| Formula | Symmetry | Case | Theory | Calculated smallest direct gap [eV] |
|---|---|---|---|---|
| monoclinic BeZnCd₄Se₆ | Cm | keeping the BeZnCd₄S₆ lattice | AM05 | 1.384 |